Calculated properties

Formula, Space group, Case, Functional, Remark, Result
YCuSi, Pmmm, -, DFT (r2SCAN), -, DOS near E_F (about ±0.4 eV) 0.425 states/eV per atom
Tl2TaCl6, P-3m1, -, DFT (r2SCAN), -, DOS near E_F (about ±0.4 eV) 0.741 states/eV per atom; polycrystalline shear modulus in the Voigt-Reuss-Hill approximation 5.60 GPa; modulus of elasticity (Hill average) 15.03 GPa; C11 37.97 GPa; C12 14.99 GPa; C13 4.95 GPa
orthorhombic TiNi2CuAl2, #38, "neutral Cu antisite on the Ti site (Cu_Ti), cell size N_atoms = 24", hybrid DFT (HSE06), -, DOS near E_F (about ±0.4 eV) 0.406 states/eV per atom
tetragonal Ti2IrRhNi2Al2, #115, "neutral Ti antisite on the Al site (Ti_Al), cell size N_atoms = 32", r²SCAN+rVV10, -, DOS near E_F (about ±0.4 eV) 0.756 states/eV per atom
trigonal TiPtTe4, #164, -, optB88-vdW, -, DOS near E_F (about ±0.4 eV) 0.545 states/eV per atom
tetragonal Ba2MgAg3Zn4, #115, -, optB88-vdW, -, DOS near E_F (about ±0.4 eV) 0.567 states/eV per atom
orthorhombic Y2Ni3TiGe4, #21, "Ga-for-Ge substitution (Ga_Ge) (site 1 of 3), site fraction 1/12", DFT (PBEsol), -, DOS near E_F (about ±0.4 eV) 0.519 states/eV per atom
TiFeCo4, F-43m, "Au substituting for Co, 1 in 16", DFT (PBEsol), doubtful, DOS near E_F (about ±0.4 eV) 1.212 states/eV per atom; spin polarization near the Fermi level -57.35 %; total spin moment m_s of the cell 27.76 μ_B; highest spin moment of any atom 2.797 μ_B